A Ga atom (bonded to 4 O; 3.25 Å from the defect) at an O vacancy (charge +2; the missing O was bonded to 1 In, 1 Ga and 2 Zn; nearest metals Zn at 1.8 Å, Zn at 1.8 Å, Ga at 2.7 Å, In at 3.0 Å and Zn at 3.0 Å) in a-InGaZnO₄ (cooling rate 3 K/ps) was studied in r2SCAN (remark: such values missed their lab check; a learned potential made the glass; includes a lasting rearrangement of the glass; the sign means little, as η is near 1), where its ⁷¹Ga C_Q equals 6.0 MHz and its quadrupolar asymmetry parameter η_Q equals 0.94.